Computed values

PET-OMat-S (machine-learned potential) gives Ag2Pd3Zn [No. 123] a formation energy from the elements of -0.26 eV/atom.

optB88-vdW predicts that Ag3NbSe4 [P-43m] has a mean atomic volume of 30.5 Å³/atom.

DFT (PBEsol) gives Ba4Mg2CuAuSn4 [Imm2] (remark: without LO-TO splitting) a top zone-centre optical mode of 271 cm^-1.

HSE06 hybrid DFT predicts that BaPbSe2 [No. 194] has a calculated band gap Eg of 1.96 eV.

r2SCAN meta-GGA predicts that ordered Zr0.5Ti0.5C [No. 123] has a lattice constant a of 3.217 angstrom, a unit-cell edge length c of 4.529 angstrom, a calculated density of 5.780 g cm⁻³ and a mean nearest-neighbour distance of 2.264 angstrom.

PET-OMat-S (machine-learned potential) predicts that ScIn2AlN4 [No. 166] has an elastic constant C44 of 90.54 GPa, a VRH Poisson's ratio of 0.260, a polycrystalline longitudinal sound velocity of 6.983 km s⁻¹, a polycrystalline shear wave velocity of 3.979 km s⁻¹ and a Debye temperature derived from elastic moduli of 583.1 K.

r2SCANh+SOC gives Ag3TaS3Se [No. 160] a calculated band gap Eg of 2.59 eV.

r2SCAN meta-GGA predicts that TiTaWGa [F-43m] (remark: doubtful: the average over energy may be far from the value at the Fermi level itself, and can even change the other way) has a N(E) within ~0.2 eV of EF of 0.358 states/eV per atom.